r²SCAN on r²SCAN+rVV10 geometries predicts that a surface O atom (bonded to H and Si, and to Hf of the adsorbate; donating an H bond to Br; 0.3 Å below the adsorbate-free surface's top heavy atom) beside intact adsorbed HfBr4 on α-cristobalite SiO<sub>2</sub>(101) surface with 4.9 single silanol groups per nm² (coverage 0.61 per nm²) has a Q<sub>Bader</sub> of O (ground state) of -1.47 e and a Bader charge on O in the core-hole state, including the charge of the hole of -0.94 e.
DFT (r2SCAN) gives a pair made of zirconium substituting for hafnium and a vacant oxygen site in m-HfO<sub>2</sub> (charge +2, on the O site with 3 Hf at 2.04 to 2.14 Å) a Bader effective charge of an individual O atom at a distance of 4.2 Å from the defect center of -1.35 e, a Bader effective charge of an individual Hf atom at a distance of 4.4 Å from the defect center of 2.65 e, a Bader effective charge of an individual O atom at a distance of 4.5 Å from the defect center of -1.33 e and a Bader effective charge of an individual O atom at a distance of 5.2 Å from the defect center of -1.33 e.
r²SCAN on r²SCAN+rVV10 geometries predicts that a surface O atom (bonded to 5 Al; 2.2 Å below the adsorbate-free surface's top heavy atom; one of 2 alike) beside reacted HCOOH (split into CHO2 (on Al) and H (on O)) on pristine (0001) facet of α-phase Al<sub>2</sub>O<sub>3</sub> (coverage 0.73 per nm²) (remark: other products may be lower) has a Q<sub>Bader</sub> of O (ground state) of -1.70 e, a Bader charge on O in the core-hole state, including the charge of the hole of -0.99 e and a range of initial-state O 1s core-level shifts among like atoms (max − min) of 0.12 eV.
r²SCAN on r²SCAN+rVV10 geometries predicts that a surface O atom (bonded to 2 Zn, and to Ti of the adsorbate; 0.3 Å below the adsorbate-free surface's top heavy atom) beside intact adsorbed TiCl4 on a-InGaZnO<sub>4</sub> functionalized with OH at 6.9 groups/nm² (coverage 0.86 per nm²) (remark: one small patch, and a learned potential made the glass; the surface is metastable, as it has a lower form; a bond of the surface opens) has a Q<sub>Bader</sub> of O (ground state) of -1.06 e and a Bader charge on O in the core-hole state, including the charge of the hole of -0.69 e.